Simulation summary

1. RbKBrI in P4/mmm, -0.8% biaxial strain in the (110) plane: PBE0@PBE computed band gap 5.92 eV
2. LaMg4Zn in Pmma: HSE06 hybrid DFT computed band gap 0.00 eV
3. SnSc6Te10 in R-3m, -1.5% biaxial strain in the (0001) plane: DFT-LDA (remark: doubtful: the gap is so narrow that the bands may be crossed or inverted) computed band gap 0.02 eV
4. CsInMo2O8 in P-3m1, +2.4% uniaxial strain along [11-20]: HSE06 hybrid DFT computed band gap 5.77 eV
5. C4MoSi3 in Pmm2, Pmm2 order: HSE06 hybrid DFT computed band gap 0.00 eV
6. AuBi2F8 in C2/m: WC computed band gap 0.00 eV
7. O4TiV in Pmc21: MS2 (remark: doubtful: so small a gap may close between the k-points) computed band gap 0.08 eV
8. AlLaO5Si in C2/c: AM05 computed band gap 5.01 eV
9. Ca4ClHN2 in R-3m: GW (G₀W₀@r²SCAN) computed band gap 3.47 eV
10. hexagonal zirconium monoxide in P-62m, at 15 GPa: r2SCAN meta-GGA computed band gap 0.00 eV
11. cubic perovskite O3SrTa in Pm-3m, +3% biaxial strain in the (110) plane: r2SCAN meta-GGA computed band gap 0.00 eV
12. InNSc2 in R-3m: MN15-L computed band gap 0.00 eV
13. Mg2Cd2S3Se in Cmm2: MN12-SX computed band gap 2.78 eV
14. Cu5Ti in F-43m: DFT (PBEsol) computed band gap 0.00 eV
15. CdMgSe3Zn in P63mc, at 1.5 GPa: HSE06 hybrid DFT computed band gap 2.21 eV
16. BaPtZn3 in Pm-3m: LDA+SOC computed band gap 0.00 eV
17. TiSeS4 in P2/m, -2.4% biaxial strain in the (100) plane: r²SCAN+D3(BJ) computed band gap 0.70 eV
18. Al2As4NSb5 in Pm: HSE06 hybrid DFT computed band gap 0.00 eV
19. aluminum monoselenide (AlSe), free-standing 2D crystal, +2% biaxial strain in its plane: HSE06@PBE computed band gap 2.56 eV
20. RbAuF4 in P4/mmm, at 2.5 GPa: MS0 computed band gap 0.00 eV
21. MgO6Sc2Sn in R3: DD-RSH-CAM computed band gap 6.69 eV
22. Zn3Hg5Se4Te4 in P3m1, Cm order with 50% unlike pairs: DFT-LDA computed band gap 0.00 eV
23. HfSeTaTe3 in Pm, -2% biaxial strain in the (001) plane: r²SCAN+rVV10 computed band gap 0.00 eV
24. NaGaSe2 in Ibam, on the lattice of AgGaSe2: SCAN computed band gap 2.17 eV